Calculated properties

Formula	System	Method	Peak n-type power factor (PF) [μW/(cm K²)]
zinc-blende aluminum antimonide	carriers: electrons	a model fitted to full electron-phonon transport (PBEsol, on bands fitted to HSE06's, with spin-orbit coupling)	46